Calculated properties

According to HSE06 on r²SCAN geometries, the F-43m phase of AlSb with Si-for-Al substitution at 6.25% of the Al positions (doping level 1.1×10²¹ cm⁻³) (non-SOC calculation, ordered array of charge-neutral dopants, undoped r2SCAN+rVV10 cell parameters) (remark: not checked against measurements; its carriers are neither clearly free nor bound; the conduction band edge is ill-defined) has a shift on doping of the lowest level into which the conduction band edge splits (minority spin) of -0.208 eV, a spectral weight of the lowest level into which the conduction band edge splits (minority spin) of 53 %, a shift on doping of the second-lowest level into which the conduction band edge splits (minority spin) of 0.073 eV and a spectral weight of the second-lowest level into which the conduction band edge splits (minority spin) of 45 %.
At the r²SCAN ΔSCF on r²SCAN+rVV10 geometries level, a surface O atom (bonded to 3 Zn; 2.7 Å below the adsorbate-free surface's top heavy atom) beside intact adsorbed acetylacetone (enol) on fluorinated wurtzite ZnO(10-10), with 11.9 F per nm² (coverage 0.75 per nm²) (remark: its lab check passed, but had no case like this; the surface is metastable, as it has a lower form; at best metastable, as a reacted form is lower; a bond of the surface opens) shows a core-level O 1s binding energy (from the vacuum level of the adsorbate-free surface, calibrated to one measured line) of 536.56 eV, a core-level O 1s binding-energy shift (relative to the substrate's own line) of -0.61 eV, an initial-state part of the O 1s shift (relative to the substrate's own line) of -0.86 eV and a final-state (screening) part of the O 1s shift (relative to the substrate's own line) of 0.25 eV.
At the r²SCAN molecular dynamics level, one impact of a neutral 50 eV Ar atom on pristine monoclinic HfO2(-111) (incidence at 55° to the normal, projectile path 1.49 Å from O 0.6 Å under the surface top and 0.70 Å from Hf 0.9 Å under the surface top, 0 K slab, depths from the highest atom of the host, negative above it) (remark: one trajectory, not a mean) shows a gain in potential energy (at 0.8 fs) of -0.02 eV, a gain in potential energy (at 5 fs) of -0.03 eV, a gain in potential energy (at 9.2 fs) of -0.02 eV, a gain in potential energy (at 13.4 fs) of 0.00 eV, a gain in potential energy (at 17.6 fs) of 0.03 eV and a gain in potential energy (at 21.7 fs) of 0.06 eV.
At the r2SCAN meta-GGA level, an O atom (bonded to 3 In and 1 Zn; 3.81 Å from the defect) at an O vacancy holding one H (charge -1; as H on metal; the missing O was bonded to 1 In, 1 Ga and 1 Zn; nearest metals Zn at 1.7 Å, In at 1.9 Å, Ga at 2.3 Å, Ga at 2.6 Å and Ga at 3.1 Å) in am-InGaZnO4 (remark: not checked against measurements; a learned potential made the glass; it may ionize in a larger cell; metals trap two of the electrons, and in HSE06 such forms are almost never as stable as charge +1; without the cell's charged background, about 0.2 eV higher per unit of positive charge; with the core hole its sign may differ) shows an initial-state O 1s binding-energy shift (relative to its element's mean in the defect-free film) of -0.64 eV and an initial-state O 1s binding-energy shift (relative to the same atom without the defect) of -0.16 eV.
According to r²SCAN+rVV10, a two-dimensional NbOF2 monolayer with the NbOI2-type lattice (geometry optimization started from a polar phase) (remark: not checked against measurements; another form is lower than the polar one) has a shortest Nb-O distance (Nb with 6 neighbors) of 1.84 Å, a longest Nb-O distance (Nb with 6 neighbors) of 2.00 Å, a shortest Nb-F distance (Nb with 6 neighbors) of 2.07 Å and a longest Nb-F distance (Nb with 6 neighbors) of 2.09 Å.
According to PBEsol ΔSCF on r²SCAN+rVV10 geometries, a C atom (bonded to 3 H and Si; C-Si 1.85 Å; one of 5 alike) of intact adsorbed SiMe3(NHSiMe3) on clean β-Si3N4(0001) slab (adsorption density 0.67 nm⁻²) (remark: its lab check passed, but had no case like this; the surface is metastable, as it has a lower form; at best metastable, as a reacted form is lower) has a core-level C 1s binding energy (from the vacuum level of the adsorbate-free surface, calibrated to one measured line) of 290.26 eV.
According to r²SCAN+rVV10, antipolar orthorhombic (Pbca) HfO2 with La on 6.25% of the cation sites and V on 6.25% of the cation sites (stress-free, one quasi-random Hf28La2V2O64 cell) has an effective coordination number of O of 3.3 and a mean bond length of O of 2.114 Å.
According to binary-encounter-Bethe (BEB) theory on G0W0 levels//ωB97X-D3(BJ), gaseous Si(NMe2)(OMe)2 (name: (dimethylamido)dimethoxosilicon) (remark: not checked against measurements) has an electron-impact ionization rate coefficient (Maxwellian electrons, kT = 2 eV) of 6.8e-16 m³/s, an electron-impact ionization rate coefficient (Maxwellian electrons, kT = 3 eV) of 4.6e-15 m³/s, an electron-impact ionization rate coefficient (Maxwellian electrons, kT = 5 eV) of 2.8e-14 m³/s and an electron-impact ionization rate coefficient (Maxwellian electrons, kT = 10 eV) of 1.4e-13 m³/s.
At the r²SCAN+rVV10 level, the reaction Co* + 2 Cl* + PEt3(g) → CoCl2(PEt3)(g) at the added Co atom (originally bonded to 4 Cl) on CoCl2(10-14) with one added CoCl2 unit (A = 1.49 nm² per surface cell) (remark: not checked against measurements; another spin state is close in energy) shows an overall reaction energy per atom removed of -0.25 eV.
At the r²SCAN+rVV10 level, an O vacancy with added 2 F near the interface of amorphous Al2O3 on SnO(001) (2.7 Å into the SnO from interface 1) (remark: one site in one model; includes a wider rearrangement of the stack; a lower state of another sort isn't counted; its depth differs with its charge; not checked against measurements) shows a passivation reaction energy (negative if exothermic) exchanging atoms with F2 molecules (Fermi level at mid-gap of SnO) of -7.64 eV and a passivation reaction energy (negative if exothermic) from 2 HF, releasing H2 (Fermi level at mid-gap of SnO) of -2.01 eV.
At the PBEsol on rescaled r²SCAN geometries level, a free-standing 1.14 nm thick (001) film of TaP in I41md (8 atomic layers, unlike faces with the top one Ta-terminated, with 9 O atoms/nm² adsorbed in an ordered layer on the top face, 300 K, current along the less conductive in-plane <100> axis) (remark: not checked against measurements; for the clean film: functionals differ widely on its moments) shows a ratio to the clean film's ballistic conductance (along the same crystal direction) of 0.442.
According to r2SCAN meta-GGA, ruthenium on the silicon site at the undissociated 60° dislocation in cubic elemental silicon in Fd-3m, no. 227 (Burgers vector 1/2⟨110⟩, line along ⟨110⟩, glide plane (111), core structure: glide set, with a 5/7 ring and its core atoms paired along the line, one defect per 15.4 Å of line) has a distance from Ru to its nearest atom (at the core, charge 0) of 2.27 Å, a Löwdin charge of Ru (at the core, charge 0) of 0.12 e, a distance of its best site from the core's centre (charge 0) of 4.0 Å and an excess Voronoi volume of its best site in the clean core (charge 0) of -5.9 %.
At the ωB97M-V/C-PCM//B3LYP-D4 level, acid hydrolysis of the Si–F bond in Si(OH)3-F by aqueous H3O⁺ (no extra explicit waters, [etchant] = 1 mol/L, by an associative mechanism) (remark: this method missed its lab check; the change with temperature is unreliable; with so few waters the barrier may be far off) shows a log10 of the Eyring rate per bond in s⁻¹ (80 °C, 1 mol/L of etchant) of -6.7 and a log10 of the Eyring rate per bond in s⁻¹ (160 °C, 1 mol/L of etchant) of -4.3.
At the RPBE on rescaled r²SCAN geometries level, a freestanding 1.28 nm thick membrane with (001) surface orientation, made of orthorhombic rhodium monosilicide in Pnma, no. 62 (16-atomic-layer slab, both surfaces Si-terminated, unrelaxed spacing of 0.93 Å to the subsurface Rh layer, T = 300 K, transport along [100]) (remark: not checked against measurements) shows a ballistic conductance per width of 3.06 G₀/nm, a ballistic conductance per cross-sectional area of 0.184 ×10¹⁵ S/m², a ratio to the bulk's ballistic conductance per area of 1.59 and a ratio to the bulk's conductivity (at the same constant relaxation time) of 1.82.
At the harmonic transition-state theory on rev-vdW-DF2 level, the reaction COOH* → CO* + OH* on Si-terminated ZrSi2(021) (axes c < a < b) (remark: this method missed its lab check on barriers; the barrier may be too low, as DFT didn't follow the whole path) shows a log10 of the forward rate constant in s⁻¹ (200 °C) of 7.0, a log10 of the forward rate constant in s⁻¹ (300 °C) of 8.3, a log10 of the forward rate constant in s⁻¹ (400 °C) of 9.3 and a log10 of the backward rate constant in s⁻¹ (300 °C, per site at unit coverages) of 0.6.
At the r2SCAN meta-GGA level, antipolar orthorhombic (Pbca) ZrO2 with Al on 6.25% of the cation sites and H on 3.12% of the anion sites (stress-free, one quasi-random Zr30Al2O62H2 cell) (remark: not checked against measurements) shows a computed band gap (counting any defect levels) of 4.17 eV.